Computed values

Q: What does RPBE at r2SCAN's lattice give for a C interstitial defect neighboring a C interstitial defect in Si (charge -1, C2h symmetry, local vibrational mode: the 2nd highest of 5, shared by the defect's C and C)?
A: The harmonic wavenumber (64-site cell, one k-point) is 1062 cm-1.

Q: What does r2SCAN give for a Zn atom (bonded to 3 O; to 4 O without the defect; 2.01 Å from the defect) at an O vacancy (charge 0; the missing O was bonded to 1 Ga and 3 Zn; nearest metals Zn at 1.4 Å, Zn at 1.6 Å, Zn at 2.0 Å, Ga at 2.5 Å and Zn at 2.9 Å) in amorphous phase of In-Ga-Zn-O with 1:3:6 cation stoichiometry (remark: not checked against measurements; a learned potential made the glass; with the core hole its sign may differ)?
A: The initial-state Zn 1s binding-energy shift (relative to its element's mean in the defect-free film) is 0.18 eV and the initial-state Zn 1s binding-energy shift (relative to the same atom without the defect) is 0.84 eV.

Task: estimate the ωB97M-V without VV10//ωB97X-D3(BJ) result for gaseous IrCl3Br (name: bromotrichloroiridium) (remark: not checked against measurements; a ground state's spin is unsure).
Answer: mean static electronic polarizability 18.0 Å³

Q: What does PBEsol ΔSCF on r2SCAN+rVV10 geometries give for a surface O atom (bonded to 3 Hf; 3.2 Å below the adsorbate-free surface's top heavy atom; one of 2 alike) beside intact adsorbed SiMe3(NMe2) on F-terminated m-HfO2(-111) (18.3 F nm⁻²) (coverage 0.76 per nm²) (remark: its lab check passed, but had no case like this; the surface is metastable, as it has a lower form; a bond of the surface opens)?
A: The core-level O 1s binding energy (from the vacuum level of the adsorbate-free surface, calibrated to one measured line) is 537.53 eV and the core-level O 1s binding-energy shift (relative to the substrate's own line) is -0.30 eV.

Q: What does transition-state theory on ωB97M-V//r2SCAN+rVV10 give for the reaction C8H11O2Si* + H2 → C8H12O2Si + H* at a full inhibitor layer of trimethoxy(phenyl)silane (bound by SiPh(OMe)3 + H* → SiC8H11O2* + CH4O; 2.1 per nm²) on amorphous SiO2 film surface with an areal OH density of 4.1/nm² (1.45 nm² cell, gas at 10 Pa) (remark: r2SCAN+rVV10 missed its lab check on layers' densities and losses; one patch of a glass that a learned potential made; the slab has a lower form)?
A: The log10 of the net rate per site in s⁻¹, ignoring competing reactions (150 °C) is -30.3, the log10 of the net rate per site in s⁻¹, ignoring competing reactions (250 °C) is -24.1, the log10 of the net rate per site in s⁻¹, ignoring competing reactions (350 °C) is -19.9 and the log10 of the net rate per site in s⁻¹, ignoring competing reactions (450 °C) is -16.8.

Q: What does HSE06 on r2SCAN geometries give for an In atom (bonded to 6 O at 2.11 to 2.37 Å) in amorphous phase of In-Ga-Zn-O with 1:1:2 cation stoichiometry (defect-free, quenched sample 4) (remark: such values missed their lab check, which had only other elements; a learned potential made the glass; the sign means little, as η is near 1)?
A: The quadrupole coupling C_Q of ¹¹⁵In is -166 MHz.

Q: What does DD-PBE0 on HSE06 geometries give for P incorporated on the O sublattice in InGaZnO4 (space group P2/m) (Ga and Zn ordered in rows, charge +2, spin 1/2, on the O site with 2 Ga and 2 Zn at a mean 2.03 Å, about C1 symmetry, nucleus: Ga with 4 O at 1.85 to 2.18 Å and 1 P at 2.32 Å, 2.32 Å from the atom with the most spin) (remark: this charge is never the stable one; the isotropic part lacks core polarization)?
A: The isotropic ⁶⁹Ga hyperfine coupling a is 19.6 MHz and the axial ⁶⁹Ga hyperfine coupling b (A∥ = a + 2b) is 8.58 MHz.

Q: What does ωB97M-V/SMD//B3LYP-D4 give for Si-O bond scission in Si(CH3)(OH)2-OSiH3 (low-k OSG cluster model) by aqueous HF in the presence of H3PO4 (3 further explicit waters, etchant at 1 mol/L, its parts already together, associative path) (remark: this method missed its lab check)?
A: The Gibbs energy of the reactant complex relative to the separated reactants (25 °C) is 29.8 kJ/mol, the Gibbs energy of the first transition state relative to the separated reactants (Si-F forms and H transfer, 25 °C) is 70.8 kJ/mol, the Gibbs energy of the first intermediate relative to the separated reactants (adduct, 25 °C) is 52.6 kJ/mol, the Gibbs energy of the second intermediate relative to the separated reactants (adduct, 25 °C) is 55.9 kJ/mol and the Gibbs energy of the product complex relative to the separated reactants (25 °C) is 16.6 kJ/mol.

Task: estimate the LAK on r2SCAN geometries result for an O atom (of a hydroxyl; neighbours Ga at 1.93 Å (which has 4 O), Zn at 2.05 Å (4 O), In at 2.24 Å (6 O); H at 0.980 Å; 0.98 Å from the defect) at interstitial H (charge +1; as a hydroxyl; nearest metals Ga at 2.4 Å, Zn at 2.6 Å, In at 2.7 Å, Ga at 2.8 Å and In at 2.9 Å) in amorphous phase of In-Ga-Zn-O with 2:2:1 cation stoichiometry (remark: such values missed their lab check; a learned potential made the glass).
Answer: quadrupole coupling C_Q of ¹⁷O -5.32 MHz and field-gradient asymmetry η 0.31

Task: estimate the RPBE on r2SCAN geometries result for Ni incorporated on the C sublattice in WC (space group P-6m2) (rich limits set by the pure elements or spontaneous vacancies, ignoring other compounds) (remark: not checked against measurements).
Answer: solution energy (W-rich, Ni from bulk Ni) 5.02 eV and solution energy (C-rich, Ni from bulk Ni) 5.42 eV

Q: What does r2SCAN give for a pair of substitutional Ti and P atoms on the Al sublattice of Al (space group Fm-3m) (108-site supercell, 2.57 Å apart, on lattice sites 2.82 Å apart, sharing 4 host neighbours)?
A: The change in the relaxation volume on pairing is 0.1 Å³, the largest displacement of a host atom is 0.05 Å, the Bader charge of Ti is 0.97 e, the shortest Ti-Al distance is 2.80 Å, the displacement of Ti off the lattice site is 0.04 Å and the Bader charge of P is -1.80 e.

Task: estimate the LAK on r2SCAN geometries result for an O atom (bonded to 1 In and 3 Zn; 3.31 Å from the defect) at an O vacancy holding one H (charge +1; as H on metal; the missing O was bonded to 1 In and 4 Zn; nearest metals Zn at 1.8 Å, Zn at 2.2 Å, In at 2.2 Å, Zn at 2.6 Å and Zn at 2.7 Å) in amorphous InZnO_x (In/Zn = 1/5) (remark: such values missed their lab check; a learned potential made the glass; the sign means little, as η is near 1).
Answer: quadrupole coupling C_Q of ¹⁷O -1.78 MHz

Task: estimate the ωB97M-V//ωB97X-D3(BJ) result for gaseous CH3Si(CH)(CH3)2 (remark: not checked against measurements).
Answer: adiabatic ionization energy (the cation is rearranged) 5.71 eV

Q: What does harmonic transition-state theory on RPBE//rev-vdW-DF2 give for the reaction 2 NH* → NH2* + N* on N/Ti-terminated TiN(100)?
A: The log10 of the forward rate constant in s⁻¹ (200 °C, per site at unit coverages) is -3.4, the log10 of the forward rate constant in s⁻¹ (300 °C, per site at unit coverages) is -0.7, the log10 of the forward rate constant in s⁻¹ (400 °C, per site at unit coverages) is 1.2 and the log10 of the backward rate constant in s⁻¹ (300 °C, per site at unit coverages) is 5.6.

Q: What does transition-state theory on r2SCAN+rVV10 give for a single Cu adatom on bare α-Al2O3(0001) (remark: this method missed its lab check on barriers)?
A: The rate per path of hopping in the easiest direction (25 °C) is 1.3e+08 s⁻¹, the rate per path of hopping in the easiest direction (100 °C) is 9e+08 s⁻¹, the rate per path of hopping in the easiest direction (250 °C) is 8e+09 s⁻¹ and the rate per path of hopping in the easiest direction (400 °C) is 2.7e+10 s⁻¹.

Task: estimate the ωB97M-V//ωB97X-D3(BJ) result for gaseous MoCpMe2 (name: (cyclopentadienyl)dimethylmolybdenum) (remark: a ground state's spin is unsure).
Answer: change in the cation's energy on relaxing from the neutral's geometry -0.74 eV and change in the anion's energy on relaxing from the neutral's geometry -0.05 eV

Q: What does r2SCAN give for In incorporated on the Ga sublattice neighboring a missing O atom in monoclinic Ga2O3 (charge 0, on the O site with 3 Ga at 1.84 to 1.94 Å and the Ga site with 4 O at 1.84 to 1.87 Å) (remark: such values missed their lab check)?
A: The initial-state O 1s binding-energy shift from the perfect crystal (mean over 2 atoms 3.1 Å from the defect's centre, the lower in value of 2 sorts there) is -0.18 eV, the initial-state O 1s binding-energy shift from the perfect crystal (one atom 3.1 Å from the defect's centre, the higher in value of 2 sorts there) is 0.07 eV, the initial-state O 1s binding-energy shift from the perfect crystal (one atom 3.4 Å from the defect's centre) is 0.28 eV, the initial-state O 1s binding-energy shift from the perfect crystal (one atom 3.5 Å from the defect's centre) is 0.23 eV and the initial-state O 1s binding-energy shift from the perfect crystal (one atom 3.6 Å from the defect's centre) is 0.01 eV.

Task: estimate the HSE06-D3//r2SCAN+rVV10 result for atomic H adsorbed on GaN(0001), with three F for every four top Ga atoms (coverage 0.95 per nm²) (remark: not checked against measurements; distant slab atoms move, so it may depend on the cell's size; the slab has an unscreened polarization field; a bond of the surface opens).
Answer: adsorption energy (negative if bound) -1.47 eV and adsorption energy (against half a free H2 molecule) 0.79 eV

Q: What does rev-vdW-DF2 + harmonic transition-state theory give for inward diffusion of N at the ferromagnetic Co(0001) surface (2.1 N atoms/nm², from its most stable site up to 2.15 Å deep to that 2.15 to 4.3 Å deep)?
A: The log10 of the rate constant in s⁻¹ (200 °C) is -2.8, the log10 of the rate constant in s⁻¹ (300 °C) is -0.1 and the log10 of the rate constant in s⁻¹ (400 °C) is 1.8.

Task: estimate the PBE0-D3(BJ)//ωB97X-D3(BJ) result for the gas-phase dissociative ionization e⁻ + Ta(NtBu) → Ta + NtBu⁺ (rearranged) + 2 e⁻ (remark: not checked against measurements; an atom's spin-orbit lowering may be too small).
Answer: thermochemical threshold energy at 0 K 11.61 eV

Q: What does HSE06 give for O on N's site beside a vacancy of N in free-standing monolayer h-BN (remark: a charge is only barely stable; such values missed their lab check)?
A: The transition level above valence band (+2/+1) is 0.04 eV and the transition level relative to the vacuum level (+2/+1) is -6.52 eV.

Task: estimate the HSE06-D3(BJ)//r2SCAN+rVV10 result for the etch reaction CoCl2(s) + PEt3(g) → CoCl2(PEt3)(g) of crystalline CoCl2 (space group R-3m) (remark: only r2SCAN+rVV10 has a lab check's verdict; another spin state is close in energy).
Answer: overall reaction energy per atom removed 0.78 eV

Task: estimate the ωB97X-D3(BJ) result for gaseous CoCp2⁻ (triplet, anion of: bis(cyclopentadienyl)cobalt).
Answer: zero-point energy 4.468 eV

Q: What does optB88-vdW//rev-vdW-DF2 give for BO surface species on an WSi2(112) slab (tetragonal, Si-terminated) (remark: the same calculation in rev-vdW-DF2 missed its lab check)?
A: The formation energy (against BH3(g), H2O(g) and H2(g)) is -1.72 eV.